Calculated properties

Formula; Space group; Case; Method; Remark; Result
HfTa2Ir3Zn6; Cmm2, no. 35; -; DFT (PBEsol); -; "DOS near EF (about ±0.4 eV) 0.503 states/eV per atom; GH 57.31 GPa; VRH Young's modulus 153.2 GPa; Voigt-Reuss-Hill Poisson ratio ν_VRH 0.337; polycrystalline longitudinal elastic wave velocity vl 4.087 km s⁻¹; polycrystalline transverse sound velocity 2.027 km s⁻¹"
CaAuGa; Pnma, no. 62; +5.4% shear strain between [001] and [100]; optPBE-vdW; -; DOS near EF (about ±0.4 eV) 0.497 states/eV per atom
C14 TaCo2; P63/mmc; -; MN15-L; -; DOS near EF (about ±0.4 eV) 1.332 states/eV per atom
ordered Hf1.5Ti0.5CS; P-3m1, no. 164; -1.2% biaxial strain in the (0001) plane; DFT (r2SCAN); doubtful: the average over energy may be far from the value at the Fermi level itself, and can even change the other way; DOS near EF (about ±0.4 eV) 0.204 states/eV per atom
Ti5Ni3Pd3Al; Imm2, no. 44; at 9 GPa; MS-PBEl; -; DOS near EF (about ±0.4 eV) 0.997 states/eV per atom
Cs2KVBr6; Fm-3m, no. 225; no spin; DFT (r2SCAN); doubtful: the average over energy may be far from the value at the Fermi level itself, and can even change the other way; DOS near EF (about ±0.4 eV) 0.830 states/eV per atom
Ru4IrNiAl6; P4mm; -; HISS; -; DOS near EF (about ±0.4 eV) 0.325 states/eV per atom
PuPt3; P4/mmm; -; DFT (r2SCAN); not the ground state; "DOS near EF (about ±0.4 eV) 0.976 states/eV per atom; maximum site-projected spin moment 4.521 Bohr magnetons"
NiPtAg12; P-1, no. 2; -; r2SCAN+rVV10; -; DOS near EF (about ±0.4 eV) 0.414 states/eV per atom
MgCdY6Zn4; P4/mmm, no. 123; -; DFT (r2SCAN); -; "DOS near EF (about ±0.4 eV) 0.780 states/eV per atom; GH 32.78 GPa; VRH Young's modulus 82.96 GPa; stiffness matrix element C11 92.26 GPa; stiffness matrix element C12 38.38 GPa; stiffness matrix element C13 48.74 GPa"
Ti2ZrMoS8; P2/m, no. 10; -0.75% uniaxial strain along [100]; rVV10; -; "DOS near EF (about ±0.4 eV) 0.421 states/eV per atom; spin polarisation near the Fermi level 5.61 %; maximum site-projected spin moment 0.511 Bohr magnetons; E_strained − E_unstrained 0.418 meV/atom; uniaxial normal stress (compression negative) -0.927 GPa"
ZrTa2Fe3; P4/mmm, no. 123; spins ferromagnetic; WC; -; "DOS near EF (about ±0.4 eV) 0.820 states/eV per atom; spin polarisation near the Fermi level 46.38 %; maximum site-projected spin moment 0.956 Bohr magnetons"
ordered Y3Ru2Zn0.5Cd0.5; P4/mmm, no. 123; at 1 GPa; BEEF-vdW; -; DOS near EF (about ±0.4 eV) 0.638 states/eV per atom
Hf3C2Sb; P63/mmc, no. 194; +1.5% biaxial strain in the (0001) plane, other dimensions held; DFT (r2SCAN); -; "DOS near EF (about ±0.4 eV) 0.343 states/eV per atom; mean in-plane stress σ∥ (positive = tensile) 5.843 GPa"
NpNi2Ge2; P4/mmm, no. 123; -; hybrid DFT (HSE06); doubtful: the result may owe much to the strain of another method's geometry; DOS near EF (about ±0.4 eV) 0.600 states/eV per atom
Mg4Hg2STe5; P3m1, no. 156; at 2 GPa; hybrid DFT (HSE06); -; DOS near EF (about ±0.4 eV) 0.158 states/eV per atom